Computed values

r²SCAN molecular dynamics predicts that the recoil ejection of F from the surface of slab of Si0.5Ge0.5(100)-(2×1) with each dimer atom capped by a single H and HF subsequently added at an areal density of 1.6 nm⁻² (one trajectory with 7.8 eV imparted along the outward normal to F lying 0.23 Å below the uppermost atom and held to the surface by 1 F-Si bond, 1.22 nm² surface cell at 0 K) has a maximum restoring force on the F atom of 3.71 eV/Å, an upward shift of the fluorine atom where the force is largest of 0.62 Å, an outgoing angle θ_out measured from the normal as the F gets clear of the surface of 26 deg, a lateral KE of the ejected F as it comes clear of 0.21 eV, a slab kinetic energy as the F atom clears the surface of 0.38 eV and a displacement of the most displaced slab atom as the fluorine atom clears the surface of 0.74 Å.